Simulation summary

We ran r2SCAN on vacancy-compensated Y-doped Pca2₁ Hf0.5Zr0.5O2, Y on 6.25% of cation sites and vacancies on 1.56% of O sites ((001) film, εxx = εyy = +2%, single SQS cell (Hf15Zr15Y2O63), lowest unconstrained switching pathway found, 32 f.u. switched) (remark: not checked against measurements; the path passes a structure below both polar states; may be too low; its saddle is one of uniform reversal) and found that its polarization reversal barrier is 7.6 meV per formula unit.
We ran PBEsol on polar orthorhombic (Pca21) HfO2 with Mg on 3.12% of the cation sites and compensating vacancies on 1.56% of the O sites ((001) film at +3% biaxial strain, one quasi-random Hf31MgO63 cell, lowest unconstrained path found for polarization reversal in 32 formula units) (remark: not checked against measurements; the path passes a structure below both polar states; its saddle is one of uniform reversal) and found that its polarization reversal barrier is 8.3 meV per formula unit.
When polar orthorhombic (Pca21) Hf0.5Zr0.5O2 with Ge on 3.12% of the cation sites and uncompensated vacancies on 1.56% of the O sites (stress-free, one quasi-random Zr16Hf15GeO63 cell, uniform polarization reversal with oxygen crossing the cation planes, through Pbcm) is calculated with r²SCAN+rVV10 (remark: not checked against measurements), the polarization reversal barrier is 143.7 meV per formula unit, the energy of the switched state referenced to the as-built state, dopants staying on the same sites is 1.3 meV per formula unit and the half of the polarisation reversal 2P_s along the c-axis is 69.0 μC cm⁻².
We ran PBEsol on polar orthorhombic (Pca21) HfO2 (film orientation (011), +2% biaxial strain, lowest unconstrained path located for switching 32 formula units) (remark: not checked against measurements) and found that its polarization reversal barrier is 25.8 meV per formula unit.
When wurtzite Al0.75Sc0.25N with B on 8.33% of the cation sites ((0001) film at 0% biaxial strain, one quasi-random Al32Sc12B4N48 cell, lowest unconstrained path found for polarization reversal in 48 formula units) is calculated with HSE06 on r²SCAN+rVV10 geometries (remark: not checked against measurements), the polarization reversal barrier is 54.0 meV per formula unit.
We ran r²SCAN+rVV10 on wurtzite Al0.67Sc0.33N with Ga on 25% of the cation sites (stress-free, one quasi-random Al20Sc16Ga12N48 cell, lowest unconstrained path found for polarization reversal in 48 formula units) (remark: not checked against measurements) and found that its polarization reversal barrier is 70.1 meV per formula unit.
We ran HSE06 on r²SCAN+rVV10 geometries on Ca/Si co-substituted wurtzite AlN with cation-site fractions of 4.17% Ca and 4.17% Si (0 GPa, one Al44Ca2Si2N48 quasirandom supercell, spatially uniform +P to −P switching through P6_3/mmc) (remark: not checked against measurements) and found that its polarization reversal barrier is 245.7 meV per formula unit.
When vacancy-compensated Mg-doped Pca2₁ Hf0.5Zr0.5O2, Mg on 3.12% of cation sites and vacancies on 1.56% of O sites (+2% biaxially strained (001) film, disorder represented by a single Zr16Hf15MgO63 SQS, concerted polarization flip via Pbcm as the oxygens pass between cations from one side of their plane to the other) is calculated with PBEsol (remark: not checked against measurements), the polarization reversal barrier is 150.8 meV per formula unit, the energy of the switched state referenced to the as-built state, dopants staying on the same sites is 0.5 meV per formula unit and the half of the polarisation reversal 2P_s along the c-axis is 68.7 μC cm⁻².
When Zn/Ti co-substituted wurtzite GaN with cation-site fractions of 4.17% Zn and 4.17% Ti (0 GPa, one Ga44Zn2Ti2N48 quasirandom supercell, spatially uniform +P to −P switching through P6_3/mmc) is calculated with r²SCAN+rVV10 (remark: not checked against measurements), the polarization reversal barrier is 436.1 meV per formula unit, the energy of the switched state referenced to the as-built state, dopants staying on the same sites is 0.8 meV per formula unit and the half of the polarisation reversal 2P_s along the c-axis is 133.3 μC cm⁻².
We ran r2SCAN on anion-doped polar o-ZrO2 with 3.12% of the anion sites occupied by N and 1.56% of the O sites vacant as charge compensation (zero stress, Zr32O61N2 supercell, homogeneous switching via Pbcm with O atoms crossing the cation planes) (remark: not checked against measurements) and found that its polarization reversal barrier is 156.1 meV per formula unit, its energy of the switched state referenced to the as-built state, dopants staying on the same sites is 18.2 meV per formula unit and its half of the polarisation reversal 2P_s along the c-axis is 67.6 μC cm⁻².
When polar orthorhombic (Pca21) HfO2 with Al on 6.25% of the cation sites and compensating vacancies on 1.56% of the O sites ((001) film at 0% biaxial strain, one quasi-random Hf30Al2O63 cell, lowest unconstrained path found for polarization reversal in 32 formula units) is calculated with LDA (remark: not checked against measurements), the polarization reversal barrier is 39.8 meV per formula unit.
When polar orthorhombic (Pca21) ZrO2 with Y on 6.25% of the cation sites and compensating vacancies on 1.56% of the O sites ((001) film at +1% biaxial strain, one quasi-random Zr30Y2O63 cell, uniform polarization reversal with the polar and spacer layers swapping roles) is calculated with r²SCAN+rVV10 (remark: not checked against measurements), the polarization reversal barrier is 28.6 meV per formula unit, the energy of the switched state referenced to the as-built state, dopants staying on the same sites is 13.1 meV per formula unit and the half of the polarisation reversal 2P_s along the c-axis is 44.4 μC cm⁻².